Computed values

AlGaO3 [R3c] by GGA-PBE → crystal density 5.120 g/cm^3, nearest-neighbor distance averaged over all atoms 1.901 Å, unit-cell edge length a 4.937 Å, c-axis length 13.34 Å, mean distance between the aluminum site and the 6 closest atoms 1.941 Å
PdFe2 [Immm] by GGA-PBEsol → crystal density 9.526 g/cm^3, mean distance between the iron site and the 12 closest atoms 2.639 Å
ordered In0.75Ga0.25Sb0.25As0.75 [R3m] by GGA-PBE → crystal density 5.311 g/cm^3, nearest-neighbor distance averaged over all atoms 2.634 Å, unit-cell edge length a 4.381 Å, c-axis length 42.91 Å, mean distance between the antimony site and the 4 closest atoms 2.732 Å
Nowotny–Juza LiZnP, -2% biaxial strain parallel to (001) by GGA-PBE → crystal density 3.732 g/cm^3, nearest-neighbor distance averaged over all atoms 2.463 Å, smallest first-neighbour distance of zinc 2.463 Å, maximum first-shell bond length around zinc 2.463 Å
Co2BeGa [Fm-3m] by GGA-PBEsol → crystal density 8.102 g/cm^3, nearest-neighbor distance averaged over all atoms 2.356 Å, unit-cell edge length a 5.442 Å, mean distance between the beryllium site and the 8 closest atoms 2.356 Å
ordered GeS0.5Se0.5 [Pmm2] by GGA-PBE → crystal density 4.769 g/cm^3, nearest-neighbor distance averaged over all atoms 2.582 Å, unit-cell edge length a 3.863 Å, unit-cell parameter b 5.590 Å, c-axis length 4.133 Å, mean distance between the germanium site and the 6 closest atoms 2.832 Å
Ba2SnNbO6 [P4/mmm] by GGA-PBE → crystal density 6.256 g/cm^3, nearest-neighbor distance averaged over all atoms 2.221 Å, unit-cell edge length a 6.069 Å, c-axis length 4.196 Å, mean distance between the niobium site and the 6 closest atoms 2.020 Å
Ti2NbN3 [Cmcm] by GGA-PBEsol → crystal density 6.558 g/cm^3, nearest-neighbor distance averaged over all atoms 2.104 Å, unit-cell edge length a 4.274 Å, unit-cell parameter b 12.78 Å, c-axis length 4.276 Å
Hf2GeSiO8 [I-4m2] by GGA-PBEsol → crystal density 7.242 g/cm^3, nearest-neighbor distance averaged over all atoms 1.761 Å, unit-cell edge length a 6.633 Å, c-axis length 6.105 Å
ordered Ba0.5Sr0.5TiO3 [P4/mmm] by GGA-PBE → crystal density 5.456 g/cm^3, nearest-neighbor distance averaged over all atoms 2.146 Å, unit-cell edge length a 3.988 Å, c-axis length 7.972 Å, mean distance between the titanium site and the 6 closest atoms 1.994 Å
InGaAlSb3 [Cm] by GGA-PBE → crystal density 4.967 g/cm^3, nearest-neighbor distance averaged over all atoms 2.721 Å, unit-cell edge length a 16.70 Å, unit-cell parameter b 4.484 Å, c-axis length 10.71 Å, β (conventional cell) 105.8 degrees
CdPb3Te4 [Pm-3m], +2.4% biaxial strain parallel to (001) by GGA-PBEsol → crystal density 7.762 g/cm^3, nearest-neighbor distance averaged over all atoms 3.159 Å, smallest first-neighbour distance of cadmium 3.159 Å, maximum first-shell bond length around cadmium 3.246 Å, lattice strain Δd/d0 of the (001) planes -0.358 %
ordered In0.25Ga0.75BO3 [R32] by GGA-PBE → crystal density 4.750 g/cm^3, nearest-neighbor distance averaged over all atoms 1.516 Å, unit-cell edge length a 9.521 Å, c-axis length 7.470 Å, mean distance between the indium site and the 6 closest atoms 2.305 Å
NaPSSe [R3m] by GGA-PBE → crystal density 3.349 g/cm^3, nearest-neighbor distance averaged over all atoms 2.628 Å, unit-cell edge length a 3.725 Å, c-axis length 20.43 Å, mean distance between the phosphorus site and the 6 closest atoms 2.565 Å
inverse spinel Mg2SnO4 [Imma] by r²SCAN → crystal density 4.763 g/cm^3, nearest-neighbor distance averaged over all atoms 2.017 Å, unit-cell edge length a 6.040 Å, unit-cell parameter b 6.218 Å, c-axis length 8.589 Å, first-shell ⟨d⟩ at the Mg site 2.060 Å [experiment: Mg2SnO4 (Fd-3m): density 4.74 g/cm³]
spinel CdIn2O4 [Fd-3m] by GGA-PBEsol → crystal density 6.947 g/cm^3, nearest-neighbor distance averaged over all atoms 2.188 Å, unit-cell edge length a 9.191 Å, mean distance between the cadmium site and the 4 closest atoms 2.193 Å [experiment: density 6.92 g/cm³ (spinel, powder), a = 9.167 Å (spinel)]
NaGdTi2O6 [I-42m] by GGA-PBEsol → crystal density 5.599 g/cm^3, nearest-neighbor distance averaged over all atoms 2.036 Å, unit-cell edge length a 5.322 Å, c-axis length 7.790 Å, mean distance between the gadolinium site and the 8 closest atoms 2.494 Å
SiSn [P63/mmc] by r²SCAN → crystal density 5.407 g/cm^3, nearest-neighbor distance averaged over all atoms 2.828 Å, unit-cell edge length a 3.901 Å, c-axis length 6.842 Å, shortest distance between tin and a neighbouring atom 2.828 Å
In2Ga [P-62m] by GGA-PBE → crystal density 6.686 g/cm^3, nearest-neighbor distance averaged over all atoms 3.131 Å, unit-cell edge length a 8.807 Å, c-axis length 3.321 Å, first-shell ⟨d⟩ at the In site 3.314 Å
fcc Cu by DFT-LDA → crystal density 9.720 g/cm^3, nearest-neighbor distance averaged over all atoms 2.485 Å, unit-cell edge length a 3.515 Å, mean distance between the copper site and the 12 closest atoms 2.485 Å [experiment: density 8960 kg/m³, or 8.96 g/cm³ (at STP), a = 3.61 Å (fcc, 298 K)]
Al2Zr2O7 [C2/m] by r²SCAN → crystal density 4.196 g/cm^3, nearest-neighbor distance averaged over all atoms 1.809 Å
LiGaO2 [Cmmm] by GGA-PBE → crystal density 3.895 g/cm^3, nearest-neighbor distance averaged over all atoms 1.895 Å, unit-cell edge length a 7.689 Å, unit-cell parameter b 7.752 Å, c-axis length 3.109 Å, mean distance between the lithium site and the 4 closest atoms 1.970 Å [experiment: LiGaO2 (orthorhombic, class 2mm, Pna21): density 4.19 g/cm³]
CaO3 [Pmm2] by GGA-PBEsol → crystal density 3.423 g/cm^3, nearest-neighbor distance averaged over all atoms 1.964 Å, unit-cell edge length a 3.499 Å, unit-cell parameter b 3.784 Å, c-axis length 3.227 Å, first-shell ⟨d⟩ at the O site 2.056 Å
B1 AlN by r²SCAN → crystal density 4.114 g/cm^3, nearest-neighbor distance averaged over all atoms 2.022 Å, unit-cell edge length a 4.045 Å, shortest distance between aluminum and a neighbouring atom 2.022 Å [experiment: a = 4.04 Å (rocksalt); AlN (phase not stated): density 3.26 g/cm³ (298 K, hexagonal)]
IrSi [P2_13] by GGA-PBEsol → crystal density 13.84 g/cm^3, nearest-neighbor distance averaged over all atoms 2.468 Å, unit-cell edge length a 4.729 Å, mean distance between the iridium site and the 13 closest atoms 2.723 Å [experiment: IrSi (Pnma): density 13.065 g/cm³ (X-ray)]
Mg3V2As3 [R32] by GGA-PBEsol → crystal density 4.923 g/cm^3, nearest-neighbor distance averaged over all atoms 2.613 Å, unit-cell edge length a 7.121 Å, c-axis length 9.205 Å, mean distance between the magnesium site and the 14 closest atoms 2.992 Å
Hf4CN3 [Cmmm] by GGA-PBEsol → crystal density 13.75 g/cm^3, nearest-neighbor distance averaged over all atoms 2.255 Å, unit-cell edge length a 6.402 Å, unit-cell parameter b 9.048 Å, c-axis length 3.203 Å, mean distance between the hafnium site and the 6 closest atoms 2.264 Å
CoPd [Pmm2], alternating spin-up and spin-down (010) planes by GGA-PBEsol → crystal density 10.79 g/cm^3, nearest-neighbor distance averaged over all atoms 2.531 Å
YGa3 [Pm-3m] by GGA-PBEsol → crystal density 6.642 g/cm^3, nearest-neighbor distance averaged over all atoms 2.976 Å, unit-cell edge length a 4.208 Å, mean distance between the yttrium site and the 12 closest atoms 2.976 Å
Co2PGe [P-6m2] by GGA-PBEsol → crystal density 7.469 g/cm^3, nearest-neighbor distance averaged over all atoms 2.296 Å, unit-cell edge length a 3.379 Å, c-axis length 4.979 Å, mean distance between the germanium site and the 6 closest atoms 2.354 Å
W3ReS6Se2 [P3m1] by PBE+D3(BJ) → crystal density 8.446 g/cm^3, nearest-neighbor distance averaged over all atoms 2.425 Å, unit-cell edge length a 3.165 Å, c-axis length 24.65 Å, mean distance between the tungsten site and the 6 closest atoms 2.428 Å
PtNi3HfSi [P3m1] by GGA-PBEsol → crystal density 12.07 g/cm^3, nearest-neighbor distance averaged over all atoms 2.407 Å, unit-cell edge length a 4.205 Å, c-axis length 10.38 Å, first-shell ⟨d⟩ at the Hf site 2.622 Å